Calculated properties

Within vdW-DF3-opt2, ordered Sc<sub>2</sub>Se<sub>1.75</sub>S<sub>1.25</sub> in C2 (remark: doubtful: it includes the strain energy of another functional's geometry) is found to have an energy of mixing from Sc2S3 and Sc2Se3 in the Fddd structure of 6.875 meV/atom.

Within vdW-DF3-opt2, Sc2SeS2 in Fdd2 (remark: doubtful: it includes the strain energy of another functional's geometry) is found to have an energy of mixing from Sc2S3 and Sc2Se3 in the Fddd structure of 6.831 meV/atom.